| Formula | Symmetry | Case | Method | Remark | Result |
|---|---|---|---|---|---|
| Hf | #194 | substitutional vanadium atom | RPBE on r²SCAN geometries | not checked against measurements | dissolution energy of V, referenced to bulk V 0.90 eV |
| monoclinic ZrO2 | P21/c | La on Zr's site next to N on O's site, charge +1, spin 1/2, on the O site with 3 Zr at a mean 2.09 Å, about C1 symmetry, nucleus: Zr with 6 O at 2.06 to 2.29 Å and 1 N at 2.31 Å, 2.31 Å from the atom with the most spin | PBEsol on HSE06 geometries | - | e²qQ/h (⁹¹Zr) 34.1 MHz; atomic spin population (Voronoi partitioning) -0.005 electrons |